At the r2SCAN level, FeB-type NiY (Pnma, #62) shows an average energy of a set of vacancies of 1.67 eV.
At the PBEsol level, tetragonal NbYSi (P4/nmm, #129) shows an average energy of a set of vacancies of 2.75 eV.